First-principles data

crystal, case, method, remark, most stable defect charge state with the Fermi energy at the amorphous In2O3 valence-band edge [e], "equilibrium defect charge in the n-type limit, EF = EC of amorphous In2O3 [e]"
near-interface N_O plus H in an a-HfO2/a-In2O3 stack, "5.5 Å deep in a-In2O3, measured from interface 1", TASK, one site in one model; shallow levels aren't counted; the passivant doesn't stay bonded at the defect; includes a wider rearrangement of the stack; a more oxidized form may be more stable; its depth differs with its charge, 6, 0.00